DFT results

HSE06 (partly with r2SCAN force constants) + T-matrix and Boltzmann transport run on cubic boron phosphide, C in an interstitial position (Cᵢ), charge state 0, 1×10²⁰ defects per cm³ (remark: the same calculation in r2SCAN missed its lab check; from a small supercell, whose images affect the defect strongly) finished: relative decrease in lattice thermal conductivity κ_L at room temperature = 75 %, increase in thermal resistivity at room temperature = 5.6 m K/kW
HSE06 (partly with r2SCAN force constants) + T-matrix and Boltzmann transport run on monoclinic gallium(III) oxide, Rh-for-Ga substitution (RhGa), octahedral Ga site, neutral charge state, defect concentration 1 × 10²⁰ cm⁻³, directionally averaged (remark: the same calculation in r2SCAN missed its lab check; probably a little high, from the phonon mesh) finished: relative decrease in lattice thermal conductivity κ_L at room temperature = 2.9 %, increase in thermal resistivity at room temperature = 1.9 m K/kW
r2SCAN + T-matrix and Boltzmann transport run on zinc-blende GaP (F-43m), interstitial Al, charge +1, no free-carrier scattering, 1e20 defects/cm³ (remark: this method missed its lab check on dopants that give free carriers; the defect's scattering is probably a little low; may not be converged in the phonon mesh) finished: relative decrease in lattice thermal conductivity κ_L at room temperature = 68 %, increase in thermal resistivity at room temperature = 21 m K/kW
HSE06 (partly with r2SCAN force constants) + T-matrix and Boltzmann transport run on beta-Si3N4 (P63/m), Pb on Si's site, neutral, 1e20 defects/cm³, averaged over directions (remark: the same calculation in r2SCAN missed its lab check; this method makes the pure crystal's conductivity far too high; a defect's relative effect may be much too large) finished: relative decrease in lattice thermal conductivity κ_L at room temperature = 74 %
PBEsol (partly with r2SCAN force constants) + T-matrix and Boltzmann transport run on ZB indium arsenide, Bi-for-As substitution (BiAs), charge state 0, 1×10²⁰ defects per cm³ (remark: the same calculation in r2SCAN missed its lab check; the host's gap nearly or wholly closes in this functional) finished: relative decrease in lattice thermal conductivity κ_L at room temperature = 42 %, increase in thermal resistivity at room temperature = 35 m K/kW
PBEsol (partly with r2SCAN force constants) + T-matrix and Boltzmann transport run on 3C-silicon carbide, W-for-Si substitution (WSi), neutral defect with 2 unpaired electrons, concentration 1 × 10²⁰ cm⁻³ (remark: the same calculation in r2SCAN missed its lab check; leaves out scattering by the defect's spin or reorientation; from a small supercell, whose images affect the defect strongly; the force constants are rough; sensitive to a small gap between the defect's levels) finished: relative decrease in lattice thermal conductivity κ_L at room temperature = 66 %, increase in thermal resistivity at room temperature = 4.1 m K/kW
r2SCAN + T-matrix and Boltzmann transport run on silicon-I, substitutional Ba (BaSi), 1E20 defects/cm3, defect charge +1 e, 1 unpaired e⁻, Ba relaxed away from the ideal site, free-carrier scattering not included (remark: this method missed its lab check on dopants that give free carriers; leaves out scattering by the defect's spin or reorientation; rough, as an atom is too loosely held to be harmonic) finished: relative decrease in lattice thermal conductivity κ_L at room temperature = 77 %, increase in thermal resistivity at room temperature = 21 m K/kW
r2SCAN + T-matrix and Boltzmann transport run on ZnInGaO4 (R3m), Re on In's site, ordered model, charge +1, 3 unpaired electrons, no free-carrier scattering, 1e20 defects/cm³, averaged over directions (remark: this method missed its lab check on dopants that give free carriers; the defect's scattering is probably a little low; leaves out scattering by the defect's spin or reorientation; the real, disordered material conducts heat much less well; probably a little high, from the phonon mesh) finished: relative decrease in lattice thermal conductivity κ_L at room temperature = 6.7 %, increase in thermal resistivity at room temperature = 3.0 m K/kW
PBEsol (partly with r2SCAN force constants) + T-matrix and Boltzmann transport run on α-gallium nitride, Sb-for-Ga substitution (SbGa), q = +1, S = 1/2, no electron-phonon scattering, defect density 1e20 cm⁻³, orientational average (remark: the same calculation in r2SCAN missed its lab check on dopants that give free carriers; the defect's scattering is probably a little low; leaves out scattering by the defect's spin or reorientation) finished: relative decrease in lattice thermal conductivity κ_L at room temperature = 65 %, increase in thermal resistivity at room temperature = 8.1 m K/kW
PBEsol (partly with r2SCAN force constants) + T-matrix and Boltzmann transport run on wurtzite zinc oxide, Sb-for-Zn substitution (SbZn), q = +2, S = 1/2, no electron-phonon scattering, defect density 1e20 cm⁻³, orientational average (remark: the same calculation in r2SCAN missed its lab check on dopants that give free carriers; the defect's scattering is probably a little low; leaves out scattering by the defect's spin or reorientation) finished: relative decrease in lattice thermal conductivity κ_L at room temperature = 53 %, increase in thermal resistivity at room temperature = 25 m K/kW